Simulation summary

With HSE06@PBE, we obtain for GeIn2O7Si [Cm] (-1.5% biaxial strain in the (001) plane) a computed E_g of 4.30 eV.
With GGA-PBEsol, we obtain for AgCu [P3m1] an average DOS within approximately ±0.2 eV of the Fermi level of 0.289 states/eV per atom and a mean magnitude of the group velocity on the Fermi surface of 11.15 10⁵ m/s.
With r2SCAN meta-GGA, we obtain for V4C2AsCl [P-6m2] (on the lattice of Co4C2AsCl) an average DOS within approximately ±0.2 eV of the Fermi level of 0.685 states/eV per atom.
Calculations on Ta2MoGa intermetallic [Fm-3m] with GGA-PBEsol yield a lowest ω_opt(Γ) (< 0 if imaginary) of 97.35 cm⁻¹.
Calculations on In3AlPAs3 [Pm] with GGA-PBE (remark: doubtful: it includes the strain energy of another functional's geometry) yield a formation energy of -0.30 eV/atom.
With GFN1-xTB (tight binding), we obtain for aluminum gallium nitride (AlGa3N4) [P3m1] (-2.25% uniaxial strain along [11-20]) an elastic strain energy of 2.982 meV atom⁻¹ and a uniaxial stress (tension positive) of -3.318 GPa.
Calculations on scandium aluminum gallium nitride (Sc3Al2GaN6) [R3] with GGA-PBE yield a lowest ω_opt(Γ) (< 0 if imaginary) of 131.4 cm⁻¹, an ε_∞ (isotropic average) of 6.093, a long-wavelength index of refraction (isotropic average) of 2.469 and an extraordinary minus ordinary refractive index of -0.015.
With PBE+U, we obtain for sodium cobalt nickel oxide (Na2CoNiO4) [Pc] a maximum spin magnetic moment on a single atom of 3.190 Bohr magnetons.
With GGA-PBEsol, we obtain for titanium tin selenide (TiSnSe4) [I-4m2] a volume of 27.5 Å3/atom.
Calculations on cubic BaTiO3 [Pm-3m] with GGA-PBEsol (remark: doubtful) yield a directionally averaged hole effective mass (harmonic mean) of 1.128 m0.
Calculations on Sr2CdAlBi4 intermetallic [I-4m2] (-3% biaxial strain in the (001) plane) with CHGNet 0.3.0 (machine-learned potential) (remark: doubtful: it relaxed to a cell whose proportions differ from the given one's by over 8%) yield an elastic strain energy of 8.503 meV atom⁻¹ and an average in-plane stress (tensile positive) of -1.597 GPa.
Calculations on ThPb2 intermetallic [P4/nmm] with vdW-DF-cx yield an average DOS within approximately ±0.2 eV of the Fermi level of 0.668 states/eV per atom.